Al self-diffusion along the Σ11 (113)[1-10] symmetric tilt grain boundary in fcc Al | PBEsol (remark: the same calculation in r2SCAN missed its lab check; may depend on the cell's width) | activation energy difference relative to bulk diffusion, along the easiest direction -0.51 eV